First-principles data

Calculations on Si-H bond cleavage in Si(OSiH<sub>3</sub>)<sub>2</sub>(SiH<sub>3</sub>)-H (cluster model of Si native oxide) by aqueous HF<sub>2</sub>⁻ (3 additional explicit H₂O, etchant at 1 mol L⁻¹, associative reaction path) with PBE0-D3(BJ)/SMD//B3LYP-D4 (remark: this method missed its lab check) yield a Gibbs free energy barrier at 25 °C (largest rise from the reactants or any preceding minimum) of 60.8 kJ/mol and a common logarithm of the transition-state theory (TST) rate per bond per second in 1 molar etchant at 25 °C of 2.1. Calculations on rock salt GaN with Zn on 8.33% of the cation sites and Sn on 8.33% of the cation sites (stress-free, one quasi-random Ga40Zn4Sn4N48 cell) with HSE06 on r2SCAN+rVV10 geometries (remark: this method missed its lab check) yield a computed band gap (counting any defect levels) of 1.88 eV. Calculations on the oxidative addition Pt(CH<sub>3</sub>)<sub>2</sub>(g) + H<sub>2</sub>S(g) → PtH(CH<sub>3</sub>)<sub>2</sub>(SH)(g) with ωB97X-D3(BJ) yield a Pt Hirshfeld charge (first reactant) of 0.17 e, a S–H bond length (reacting bond, second reactant) of 1.34 angstrom, a S-H Mayer BO (reacting bond, reactant 2) of 0.99 and a Hirshfeld charge at the S center of the second reactant of -0.13 e. Calculations on the reaction La-O + H2 → La-H + H-O of one molecule with one La-O bond in LaAlO<sub>3</sub> glass (one representative site: d(La–O) = 2.5 Å, attacked La neighbors 8 O, leaving O neighbors 1 Al + 3 La, ∠La–O–X = 92°, 98°, 104° from this bond) with PBE0-D3(BJ) on r2SCAN+rVV10 geometries (remark: not checked against measurements; a learned potential made the glass; other bonds change too; the search is unsure in glasses with a metal; includes a lasting rearrangement of the glass) yield an energy of the pre-reaction complex relative to the gas-phase molecule and the bare glass of 1.06 eV. Calculations on a regular Si-N bond near the interface of nitrided SiO2 on Si0.75Ge0.25(110) strained to Si (0.2 Å into the amorphous SiO2 from interface 1, total charge 0, reaction: Si-N + H2 → Si-H + H-N) with RPBE (remark: one path at one site in one model; may include a change elsewhere in the stack; not checked against measurements) yield an initial-state energy on the reaction path, measured from the bare neutral site and isolated H<sub>2</sub> of 1.47 eV, an apparent reaction barrier measured from the isolated neutral site and gaseous H<sub>2</sub> of 2.46 eV and an energy of the final state with respect to the neutral site plus free H<sub>2</sub> of 0.71 eV. Calculations on a Cl atom (bonded to Ga of the surface; accepting an H bond from O) of reacted TaCl5 (split into Cl4Ta (on In and O) and Cl (on Ga)) on amorphous InGaZnO<sub>4</sub> surface with OH at an areal density of 6.9 nm⁻² (coverage = 0.86/nm2) with PBEsol ΔSCF on r2SCAN+rVV10 geometries (remark: not checked against measurements; one small patch, and a learned potential made the glass; the surface is metastable, as it has a lower form; other products may be lower) yield a Cl 2p3/2 core-level shift vs. the mean of the 5 Cl atoms bonded to Ta in gas-phase TaCl<sub>5</sub> of -3.06 eV. With r2SCAN+rVV10, we obtain for the reaction AlCl3(NMe3)* + 3 H* (on O) → Al vacancy holding 3 H + AlCl3(NMe3)(g) at a top Al atom (originally bonded to 3 O) on clean (0001)-oriented α-Al<sub>2</sub>O<sub>3</sub> slab (in-plane supercell area: 1.37 nm2) (remark: not checked against measurements; a state may be metastable) an energy to desorb the etch product of 2.35 eV. With optB88-vdW//rev-vdW-DF2, we obtain for the reaction SiHCl3* → SiCl3* + H* on Si-terminated PtSi(011) (axes b < a < c) precovered with 3.8 CH2CHCH2 per nm² (periodic surface cell of 1.58 square nanometres) (remark: the same calculation in rev-vdW-DF2 missed its lab check on clean surfaces' barriers; the barrier may be too high, as the path starts above the reactants' lowest state; it binds differently on the clean surface) a coverage-induced shift of the transition-state energy from its clean-surface value, both relative to the gas phase of 0.41 eV. Calculations on *Zn(C<sub>2</sub>H<sub>5</sub>)<sub>2</sub> → *Zn(C<sub>2</sub>H<sub>5</sub>) + *C<sub>2</sub>H<sub>5</sub> on Mo(110) (C<sub>2</sub>H<sub>5</sub> precoverage 3.6 nm⁻²) (periodic surface cell of 1.12 square nanometres) with rev-vdW-DF2 (remark: this method missed its lab check on clean surfaces' barriers; the layer rearranges into a higher form than its reference, and a lower one may exist; an adsorbed state may be short-lived) yield an activation energy from the adsorbed reactant of 0.04 eV. With r2SCAN+rVV10, we obtain for a rutile TiO<sub>2</sub> supercell (16 formula units) containing 2 interstitial H plus 1 Zn substituting for Ti (lowest-energy config. found, stress = 0, SG P-1, ideal rutile axes a ≤ b) (remark: not checked against measurements; the rutile cell can't hold a distortion that may lower it; functionals disagree on whether it's polar; undoped rutile TiO2 comes out much too soft; includes local shifts around the defects) an ionic polarisation (point-charge model, formal valences) of 0.0 μC cm⁻². Calculations on an ordered monolayer of the thiol C8H18S (R-SH → RS* + ½ H2, R = octyl) on bare CoSi2(111), ending in a Si-Co-Si trilayer (3.28 molecules per nm², 2 per cell) with rev-vdW-DF2 yield a no. of gauche bonds in tails of 0 per cell, an average number of bonds to the surface of 2 per molecule, an average S–Si bond length (molecule–surface) of 2.24 angstrom and an average S–Co bond length (molecule–surface) of 2.30 angstrom. Calculations on an interstitial F defect in the near-interface region of model 2 of the SiO<sub>2</sub>/Si(001) stack (1.3 Å into Si, measured from interface 1, 2 Si bonds (q = +1), 1 Si bonds (q = -1)) with HSE06 (remark: one site in one model; the defect moves or rebonds away from this site; this method missed its lab check) yield an isotropic hyperfine coupling constant A<sub>iso</sub> of the 29Si nucleus with the most spin density, charge state 0 of -300.1 MHz. With ωB97M-V/SMD//B3LYP-D4, we obtain for the aqueous cleavage of the W-N bond of WO2(OH)-NHWO2OH (a cluster model of the oxidised surface of a nitride of W) by F⁻ (3 further explicit waters, etchant at 1 mol/L, a path on which the metal first binds the new group) (remark: this method missed its lab check; includes the metal's uptake of water; the metal may hold too few waters; forms with a further bridge, which can be much lower, were left out) a ΔG<sub>RC</sub> relative to isolated reactants (T = 25 °C) of -56.4 kJ/mol, a Gibbs free energy difference ΔG at 25 °C of transition state 1 (W-F formation accompanied by H transfer) with respect to the sum of the isolated reactants of -35.3 kJ/mol, a Gibbs energy with respect to the infinitely separated reactants of the intermediate with the bond intact and a new group other than water coordinated to the metal at 25 °C of -90.4 kJ/mol, a G(TS2) − G(separated reactants) for the W–N bond-breaking step at 25 °C of -56.4 kJ/mol and a ΔG of the product complex vs. separated reactants (25 °C) of -118.1 kJ/mol. Calculations on an excess carbon atom in a-Ta<sub>50</sub>N<sub>32</sub>O<sub>18</sub> (in a single cell, at the maximum saddle of the easiest endless path, nearby N 1.46, Ta 2.15, Ta 2.17, Ta 2.26, Ta 2.27, Ta 2.60 Å, excluding zero-point vibrations) with RPBE on rescaled r2SCAN geometries (remark: not checked against measurements; a most stable site has a host atom moved to another place, and a lower one may have been missed; for H in metallic glasses such barriers are mostly above the measured ones; a learned potential made the glass) yield an activation energy for diffusion of 3.70 eV. Calculations on an I atom (bonded to Ti of the surface) of reacted HI (split into I (on Ti) and H (on Ti)) on bare TiN(100) (coverage 0.86 per nm²) with r2SCAN ΔSCF on r2SCAN+rVV10 geometries (remark: its lab check passed, but had no case like this; other products may be lower) yield an E<sub>B</sub>(I 3d5/2) (E<sub>F</sub> = 0, calibrated to one experimental line) of 619.01 eV. Calculations on AlH(CH<sub>3</sub>)<sub>2</sub>Cl* + NiCl* → Al(CH<sub>3</sub>)<sub>2</sub>Cl* + NiHCl* on NiAl(100) (Al termination) with harmonic transition-state theory on RPBE//rev-vdW-DF2 (remark: a bond is so stretched that an adsorbate may be little more than its pieces; further bonds break past the saddle) yield a log10 of the site-normalized forward rate constant in s⁻¹ at unit coverages, 200 °C of 6.8, a log10 of the site-normalized forward rate constant in s⁻¹ at unit coverages, 300 °C of 8.1 and a log10 of the site-normalized forward rate constant in s⁻¹ at unit coverages, 400 °C of 8.9.